Computed values

Calculations on δ′-dititanium nitride with rSCAN yield a D(E) averaged from about 0.2 eV below to about 0.2 eV above EF of 0.427 states/eV per atom.
With PBEsol+SOC, we obtain for intermetallic Mn₂CoSn (space group F-43m, no. 216) a D(E) averaged from about 0.2 eV below to about 0.2 eV above EF of 1.333 states/eV per atom, a maximum atom-resolved spin moment of 3.250 μB and a max. abs. orbital moment on a single atom of 0.070 μB.
With optB88-vdW, we obtain for lead(IV) oxide (PbO₂) (space group I4₁/amd, no. 141) a D(E) averaged from about 0.2 eV below to about 0.2 eV above EF of 0.451 states/eV per atom.
With DFT-HSE06, we obtain for intermetallic NbCoCu₄ (space group F-43m, no. 216) (-3% (001) biaxial strain) (remark: doubtful: the average over energy may be far from the value at the Fermi level itself, and can even change the other way) a D(E) averaged from about 0.2 eV below to about 0.2 eV above EF of 0.173 states/eV per atom.
Calculations on intermetallic FeCo₇ (space group Fm-3m, no. 225) with DFT-r2SCAN yield a D(E) averaged from about 0.2 eV below to about 0.2 eV above EF of 0.607 states/eV per atom, a near-EF spin polarization of -61.06 % and a maximum atom-resolved spin moment of 2.873 μB.
With DFT (LDA), we obtain for intermetallic TiNb₄ (space group C2/m, no. 12) (+1.6% strain along the [100] axis, no transverse cell relaxation) a D(E) averaged from about 0.2 eV below to about 0.2 eV above EF of 1.501 states/eV per atom.
With rMS-RPBEl, we obtain for intermetallic LiYbCd (space group P-6m2, no. 187) a D(E) averaged from about 0.2 eV below to about 0.2 eV above EF of 0.677 states/eV per atom.
Calculations on CrMoB2 (space group Amm2) with DFT-HSE06 yield a D(E) averaged from about 0.2 eV below to about 0.2 eV above EF of 0.342 states/eV per atom and a Fermi velocity averaged over the Fermi surface of 6.413 10⁵ m/s.
With LDA (VWN), we obtain for intermetallic Nb₅Ir (space group Cmmm, no. 65) (8 GPa) a D(E) averaged from about 0.2 eV below to about 0.2 eV above EF of 0.589 states/eV per atom.
Calculations on Ru7Pt (space group Fmm2) with WC yield a D(E) averaged from about 0.2 eV below to about 0.2 eV above EF of 0.863 states/eV per atom.
With DFT-HSE06, we obtain for the zirconium nickel silicide ZrNi₂Si₂ (space group I4/mmm, no. 139) (-1% (001) biaxial strain) a D(E) averaged from about 0.2 eV below to about 0.2 eV above EF of 0.376 states/eV per atom, a strain energy per atom of 1.877 meV/atom and an average in-plane stress (tensile positive) of -2.365 GPa.
With DFT-PBEsol, we obtain for the zirconium scandium iron arsenide Zr₂Sc₄FeAs₂ (space group Amm2, no. 38) a D(E) averaged from about 0.2 eV below to about 0.2 eV above EF of 1.273 states/eV per atom.
Calculations on intermetallic Au₅Cu₃ (space group I4mm, no. 107) with r²SCAN+D3(BJ)-ATM yield a D(E) averaged from about 0.2 eV below to about 0.2 eV above EF of 0.259 states/eV per atom.
With DFT-PBEsol, we obtain for MgAgAs-type NiErSb (-1% (110) biaxial strain) a D(E) averaged from about 0.2 eV below to about 0.2 eV above EF of 2.589 states/eV per atom, a Fermi velocity averaged over the Fermi surface of 0.519 10⁵ m/s, a near-EF spin polarization of -92.71 %, a maximum atom-resolved spin moment of 2.662 μB, a strain energy per atom of 2.147 meV/atom and an average in-plane stress (tensile positive) of -1.840 GPa.
With DFT-PBEsol, we obtain for the francium mercury copper sulfide FrHgCu₂S₂ (space group C2/m, no. 12) a D(E) averaged from about 0.2 eV below to about 0.2 eV above EF of 0.571 states/eV per atom, a G_VRH of 8.98 GPa, an isotropic Young's modulus in the Voigt–Reuss–Hill (VRH) scheme of 23.73 GPa, a Hill-averaged Poisson ratio of 0.321, a polycrystalline P-wave velocity of 2.371 km s⁻¹ and a speed of sound (shear waves, polycrystal) of 1.217 km s⁻¹.
With DFT (LDA), we obtain for intermetallic TiTaWCo (space group F-43m, no. 216) a D(E) averaged from about 0.2 eV below to about 0.2 eV above EF of 0.494 states/eV per atom and a Fermi velocity averaged over the Fermi surface of 2.986 10⁵ m/s.
Calculations on the indium telluride In₃Te₄ (space group R-3m, no. 166) with rVV10 yield a D(E) averaged from about 0.2 eV below to about 0.2 eV above EF of 0.266 states/eV per atom.
Calculations on Sn₂Hg₂SeTe₃ (space group C2/m, no. 12) (in the Pb₂Sn₂SeTe₃ lattice) with vdW-DF3-opt1 yield a D(E) averaged from about 0.2 eV below to about 0.2 eV above EF of 0.422 states/eV per atom.
With DFT-HSE06, we obtain for intermetallic Pt₃In (space group I4/mmm, no. 139) (uniaxial strain ∥ [110]: +1.6%) a D(E) averaged from about 0.2 eV below to about 0.2 eV above EF of 0.531 states/eV per atom, a Fermi velocity averaged over the Fermi surface of 5.090 10⁵ m/s, a strain energy per atom of 0.980 meV/atom and a uniaxial stress σ (positive in tension) of 1.059 GPa.
Calculations on intermetallic TaNi₆Cd (space group P4/mmm, no. 123) (-3% (001) biaxial strain) with DFT-r2SCAN yield a D(E) averaged from about 0.2 eV below to about 0.2 eV above EF of 0.715 states/eV per atom, a strain energy per atom of 18.66 meV/atom and an average in-plane stress (tensile positive) of -8.507 GPa.
Calculations on Hf4Ru5Ga (space group P4/mmm) with r²SCAN+SOC yield a D(E) averaged from about 0.2 eV below to about 0.2 eV above EF of 0.194 states/eV per atom.
Calculations on Pb2MgZnSe4 (space group Pmmm) with WC yield a D(E) averaged from about 0.2 eV below to about 0.2 eV above EF of 0.170 states/eV per atom.
Calculations on AuAgGa2 (space group Cmcm) with DFT-HSE06 yield a D(E) averaged from about 0.2 eV below to about 0.2 eV above EF of 0.257 states/eV per atom.
With AM05, we obtain for NpPd2Si2 (space group I4/mmm) (+3.6% biaxial strain in the (110) plane) (remark: not the ground state) a D(E) averaged from about 0.2 eV below to about 0.2 eV above EF of 1.972 states/eV per atom, a near-EF spin polarization of 73.74 % and a maximum atom-resolved spin moment of 3.563 μB.
With revTPSS, we obtain for the titanium cobalt silicide TiCo₂Si₆ (space group P-3m1, no. 164) (under biaxial strain of -3% in the (11-20) plane, other dimensions fixed) a D(E) averaged from about 0.2 eV below to about 0.2 eV above EF of 0.341 states/eV per atom.
With DFT-r2SCAN, we obtain for intermetallic Pt₂NiCo₃ (space group C2/m, no. 12) a D(E) averaged from about 0.2 eV below to about 0.2 eV above EF of 0.848 states/eV per atom, a near-EF spin polarization of -65.96 %, a G_VRH of 82.51 GPa, an isotropic Young's modulus in the Voigt–Reuss–Hill (VRH) scheme of 218.9 GPa, a maximum atom-resolved spin moment of 2.092 μB and a Hill-averaged Poisson ratio of 0.327.
Calculations on intermetallic Hf₃TiPt₆ (space group Amm2, no. 38) (under biaxial strain of +1% in the (001) plane, other dimensions fixed) with DFT-PBEsol yield a D(E) averaged from about 0.2 eV below to about 0.2 eV above EF of 0.507 states/eV per atom, a strain energy per atom of 4.725 meV/atom and an average in-plane stress (tensile positive) of 4.561 GPa.
With HSE12s, we obtain for intermetallic Mn₄Fe₃Ni (space group I4/mmm, no. 139) a D(E) averaged from about 0.2 eV below to about 0.2 eV above EF of 0.110 states/eV per atom, a near-EF spin polarization of 84.18 % and a maximum atom-resolved spin moment of 3.740 μB.
Calculations on HfRh5 (space group Cmmm) (+0.5% biaxial strain in the (001) plane) with DFT-HSE06 yield a D(E) averaged from about 0.2 eV below to about 0.2 eV above EF of 0.707 states/eV per atom, a strain energy per atom of 0.926 meV/atom and an average in-plane stress (tensile positive) of 1.983 GPa.
With optB86b-vdW, we obtain for intermetallic Au₂Al₃ (space group P-3m1, no. 164) a D(E) averaged from about 0.2 eV below to about 0.2 eV above EF of 0.284 states/eV per atom.
Calculations on intermetallic MnPt₄Ni₅ (space group P4/m, no. 83) with WC yield a D(E) averaged from about 0.2 eV below to about 0.2 eV above EF of 1.335 states/eV per atom, a near-EF spin polarization of -32.51 % and a maximum atom-resolved spin moment of 3.292 μB.
Calculations on SrAuAs (space group P-6m2) (+1.2% biaxial strain in the (0001) plane) with r²SCAN+SOC yield a D(E) averaged from about 0.2 eV below to about 0.2 eV above EF of 0.166 states/eV per atom and a Fermi velocity averaged over the Fermi surface of 3.630 10⁵ m/s.